Calculated properties

| Formula | Symmetry | System | Method | Computed E_gap [eV] |
|---|---|---|---|---|
| In5GaP6 | C2, No. 5 | (100) surface, 18.5 Å slab | GGA-PBEsol | 1.00 |